DFT results

Formula & System & Theory & Remark & Result \\
\hline
amorphous InGaZnO_x (In/Ga/Zn molar ratio 5/1/6) & In atom (bonded to 4 O; 3.86 Å from the defect) at an O vacancy (charge 0; the missing O was bonded to 1 In, 1 Ga and 1 Zn; nearest metals Ga at 1.5 Å, Zn at 1.7 Å, In at 2.4 Å, Zn at 3.2 Å and In at 3.7 Å) & HSE06 on r²SCAN geometries & such values missed their lab check, which had only other elements; a learned potential made the glass & ¹¹⁵In C_Q 306 MHz \\
*CH₃C(CH)OH → *CH₃C(CH)O + *H on the Ni/Si-terminated NiSi(111) facet & - & harmonic transition-state theory on r²SCAN+rVV10//rev-vdW-DF2 & the same calculation in rev-vdW-DF2 missed its lab check on barriers & log10(k1/s⁻¹), forward step, T = 200 °C 7.6; log10(k1/s⁻¹), forward step, T = 300 °C 8.5; log10(k1/s⁻¹), forward step, T = 400 °C 9.1; log10 of the reverse rate constant in s⁻¹ at 300 °C, per site at unit coverages -4.6 \\